Calculated properties

- clean Cu(100) surface, Cl atom (bonded to Zr, and to Cu of the surface; one of 4 alike) of intact adsorbed ZrCl4, 0.99 nm⁻² coverage: PBEsol ΔSCF on r²SCAN+rVV10 geometries (remark: its lab check passed, but had no case like this) Cl 2p3/2 core-level binding energy relative to E$_F$ (calibrated against one experimental peak) 198.64 eV
- HfZrO4 (Pc), interstitial O next to interstitial O, polar orthorhombic phase, Hf and Zr in alternate (001) planes, charge +2, at a 3-fold site of O, C1 symmetry, local vibrational mode: the 2nd highest of 3, mainly a stretch of O-O: HSE06 at r²SCAN's lattice (remark: its lab check passed, but had no case like this; the structure may be metastable in r2SCAN) harmonic vibrational frequency (96-site supercell, single k-point) 1007 cm-1
- bare InAs(110), etch step PF3(g) → F (on 1 In) + PF2 (on 1 As) (PF3 breaking its P-F bond), 1.57 nm² cell: HSE06-D3(BJ)//r²SCAN+rVV10 (remark: not checked against measurements) adsorption energy E$_{ads}$ before reaction (negative = exothermic) -0.48 eV, energy change on forming the product from the separated reactants 0.08 eV
- Si (No. 227), periodically ordered alloy containing 1 N_Si per 16 Si lattice sites, charge-neutral Si$_{15}$N cell with R3m symmetry, under [111] uniaxial tensile stress, remaining stresses zero: r²SCAN (remark: run without spin, though a magnetic state lies lower at the highest stress; the cell distorts with no load, and only one orientation of that was followed) interatomic distance for the most elongated Si–Si neighbor pair under 12.5% tensile strain 2.598 Å, interatomic distance for the most elongated Si–Si neighbor pair under 15% tensile strain 2.676 Å, interatomic distance for the most elongated Si–Si neighbor pair under 17.5% tensile strain 2.781 Å, interatomic distance for the most elongated Si–Si neighbor pair under 20% tensile strain 2.911 Å